Calculated properties

Formula	Space group	Method	Remark	ΔHf [eV/atom]
triclinic LuScSiGeO7	P1	r2SCAN meta-GGA	doubtful: it includes the strain energy of another functional's geometry	-3.12